DFT results

crystal, system, method, remark, result
wurtzite GaN alloyed with B at 4.17% of the cation sites, "(0001) film at -2% biaxial strain, one quasi-random Ga46B2N48 cell, uniform polarization reversal through the layered hexagonal structure", r2SCAN+rVV10, -, average volume per cation in the transition-state structure 22.54 Å3; (c/a)_TS 1.768; calculated band-gap energy (at the transition state) 2.59 eV
amorphous oxide with a metal composition of In:Ga:Zn = 1:1:4, "O atom (neighbours Zn at 1.84 Å (which has 4 O), Zn at 1.97 Å (4 O), In at 2.05 Å (5 O)), defect-free, quenched sample 3, 1 eV broadening, energy scale calibrated to ZnO's measured peak", LAK with a full core hole on r2SCAN geometries, such values missed their lab check; a learned potential made the glass, "O K-edge absorption threshold (taken at a cross-section of 0.25 Mb) 531.25 eV; center of mass of the O K-edge XAS spectrum between 528 and 548 eV 538.55 eV; oxygen K-edge absorption peak energy (1st of 4 peaks) 533.9 eV; position of the 2nd of 4 oxygen K-edge absorption peaks 536.2 eV; E_peak (O K-edge absorption, peak 3 of 4) 538.7 eV; O K-edge XAS peak position (4th of 4 peaks) 544.9 eV"
gas-phase reaction GeH3(NiPr2) → GeH4 + iPrN=CMe2, -, PBE0-D3(BJ), -, absolute wavenumber of the transition state's imaginary normal mode 1080 cm^-1; transition-state C-H bond length (bond being broken) 1.443 Å; transition-state Ge-N bond length (bond being broken) 2.202 Å; forming Ge-H bond length in the transition state 1.726 Å
Si(100)-2×1 surface with one NH2 and one H per dimer and all NH2 groups aligned on one side of the row, "reaction N-H* + ZrCl4 → N-ZrCl3* + HCl (first ligand exchange), 1.18 nm² cell", r2SCAN+rVV10, -, Zr–N interatomic distance for the new bond in the product structure 2.03 Å